HSE gives Ga2 Li1 Na1 Te4 in I-4, No. 82 a min. optical phonon freq. at Γ (imag. as negative) of 41.73 1/cm.
GGA-PBEsol gives In2 N1 Ti6 in P4/mmm, No. 123 a V/N of 15.7 Å^3/atom.
GGA-PBEsol gives Al3 Cu1 Pd4 in P4/mmm, No. 123 a ρ(300 K) of 8.2 μΩ·cm.
DD-RSH-CAM predicts that S2 Tl1 Y1 in R3m, No. 160 (lattice fixed to that of CsYS2) has a calculated E_gap of 2.55 eV.